When a N-for-B substitution in B₂CRh₂Th (No. 139) (1 in 10) is calculated with r2SCAN+rVV10 (remark: doubtful: it includes the strain energy of another functional's geometry), the substitution energy E_sub is 2.48 eV.